DFT results

1. Ba6SrTh(BO3)6 in R-3, temperature: 300: r²SCAN c-axis lattice thermal conductivity at 300 K from the Boltzmann transport equation with r2SCAN 0.93 W m⁻¹ K⁻¹
2. CsHo2Te3 in P-6m2: r²SCAN volume per atom 35.6 A^3/atom
3. Na4Pd2O in P4/nmm: r²SCAN mass per unit volume 4.72 g/cm^3, formation energy ΔE_cp relative to the most competing phases 85 meV per atom, cohesive energy E_c 2.77 eV per atom, density of states at the Fermi level 0.18 per eV per atom
4. Pr₂HfAs₂F₄ in P3̄m1: r²SCAN volume per atom 17.3 A^3/atom
5. La4Ti3O12 in R32, (10-14) surface: r²SCAN surface energy per unit area 1.16 J m-2
6. In₂S₃ in Fddd: HSE06 calculated bandgap 1.84 eV [measured: In2S3 (β, I41/amd): band gap 2.1 eV (indirect)]
7. CuNi₃O₄ in Cmmm: r²SCAN+U (remark: the magnetic order is undecided) site magnetic moment (max.) 1.66 Bohr magnetons, spontaneous magnetization 0.00 T, energy advantage of parallel spin alignment over the best alternative arrangement -113 meV per magnetic atom
8. Fe6As4O15 in P-1: r²SCAN net magnetization 0.00 μB/atom
9. PbBi₂ThSi₃O₁₂ in P2₁3, (100) surface: r²SCAN ionization potential 6.34 eV
10. Ni₂CrWO₈ in Amm2: r²SCAN volume per atom 12.0 A^3/atom
11. Cs2Sb3 in Fmmm: r²SCAN+rVV10 formation enthalpy -0.51 eV per atom
12. rock-salt MgSe in Fm-3m: r²SCAN with independent particles and G0W0's gap, where absorption reaches 1 per μm (remark: by direct transitions alone, 0.83 eV above the indirect gap) E(α = 1 μm⁻¹) 4.38 eV
13. LaSbO₄ in P2₁/c: HSE06 calculated E_g^dir 4.22 eV, mass per unit volume 6.57 g/cm^3, formation energy ΔE_cp relative to the most competing phases 14 meV per atom
14. PaCoGe in P6₃mc: HSE06 calculated E_g^dir 0.32 eV
15. Cs₂WO₄ in Pnma, (001) surface: r²SCAN ionization potential 5.70 eV
16. Ca₂Cu₂OI₅ in C2/m: r²SCAN+rVV10 net magnetization 0.00 μB/atom